Formula & Space group & Theory & Energy of formation [eV/atom] \\
\hline
As1 Br2 Cl1 Zn3 & Pm, monoclinic & r²SCAN & -0.9 \\